DFT results

Formula  System  Functional  Remark  Isotropic C-13 HFC of the atom with the most spin, q = +2 [MHz]
H interstitial defect in the vicinity of the nitrided SiO₂/4H-SiC{0001} polar-face interface  in amorphous SiO₂, 1.1 Å from interface 1 (nitrided SiO₂ on Si-face 4H-SiC(0001)), bonded to 1 C for q = +2 and 1 Si for q = -1  HSE06  one site in one model; this method missed its lab check  71.4